First-principles data

| Crystal | Space group | System | Theory | Coefficient of linear thermal expansion (CLTE) at room temperature from MD simulations using a universal machine-learning potential [ppm/°C] |
|---|---|---|---|---|
| Sc₅O₂ | C2/m | temperature: 1600 | PET-MAD, by classical dynamics at 300 K | 15.1 |
| MgAl₆O₁₀ | Cm | temperature: 1600 | PET-MAD, by classical dynamics at 300 K | 9.1 |
| HfZr₅C₆ | C2/m | temperature: 1600 | PET-MAD, by classical dynamics at 300 K | 7.1 |